DFT results

According to r2SCAN, C$_5$Si$_3$ (P3m1) has a near-Fermi-level density of states (DOS, window half-width ≈ 0.2 eV) of 0.147 states/eV per atom.
According to r2SCAN, Sc$_3$V$_3$Tl$_2$C$_2$ (P-4m2) has a near-Fermi-level density of states (DOS, window half-width ≈ 0.2 eV) of 0.401 states/eV per atom, an electron spin polarization in an energy window around E$_F$ of 33.79 % and a largest local magnetic moment (spin contribution) of 1.922 Bohr magnetons.
At the PBE level, vanadium(III) oxide (V$_2$O$_3$) (R-3m) (+1.6% biaxial strain in the (0001) plane) shows a near-Fermi-level density of states (DOS, window half-width ≈ 0.2 eV) of 0.417 states/eV per atom.
According to PBE, HfNb$_4$C$_2$N$_3$ (R3m) (at 4 GPa) has a near-Fermi-level density of states (DOS, window half-width ≈ 0.2 eV) of 0.318 states/eV per atom.
At the PBE level, CaAgGaSb$_2$ (P3m1) shows a near-Fermi-level density of states (DOS, window half-width ≈ 0.2 eV) of 0.279 states/eV per atom.
At the PBE level, TaVMoSi6 (P2) shows a near-Fermi-level density of states (DOS, window half-width ≈ 0.2 eV) of 0.404 states/eV per atom.
At the PBE level, Ni3Fe (I4/mmm) shows a near-Fermi-level density of states (DOS, window half-width ≈ 0.2 eV) of 0.972 states/eV per atom, an average electron speed at the Fermi level of 2.469 10⁵ m/s, an electron spin polarization in an energy window around E$_F$ of -68.14 % and a largest local magnetic moment (spin contribution) of 2.792 Bohr magnetons. When Ni3Fe (Cu3Au type, Pm-3m) is measured, the ordered moment is 2.97 μB (for Fe, ordered, neutron diffraction).
At the PBEsol level, Pb3SnO (Pm-3m) (remark: doubtful) shows a near-Fermi-level density of states (DOS, window half-width ≈ 0.2 eV) of 0.208 states/eV per atom.
According to PBE, ZnGePSb (Pmm2) has a near-Fermi-level density of states (DOS, window half-width ≈ 0.2 eV) of 0.178 states/eV per atom and an average electron speed at the Fermi level of 3.596 10⁵ m/s.
According to r2SCAN, CaVO$_3$ (Pm-3m) (on the lattice of CaSnO3) has a near-Fermi-level density of states (DOS, window half-width ≈ 0.2 eV) of 0.357 states/eV per atom, an electron spin polarization in an energy window around E$_F$ of 100 % and a largest local magnetic moment (spin contribution) of 1.091 Bohr magnetons.
At the PBE level, a 2D sheet of NbSSe (on the lattice of MoSSe) shows a near-Fermi-level density of states (DOS, window half-width ≈ 0.2 eV) of 0.946 states/eV per atom.
At the PBEsol level, NiAs-type nickel bismuthide (-0.8% biaxial strain in the (11-20) plane) shows a near-Fermi-level density of states (DOS, window half-width ≈ 0.2 eV) of 0.626 states/eV per atom, an elastic strain energy of 1.140 meV atom⁻¹ and a direction-averaged in-plane stress σ$_{ip}$ (positive for tension) of -1.216 GPa.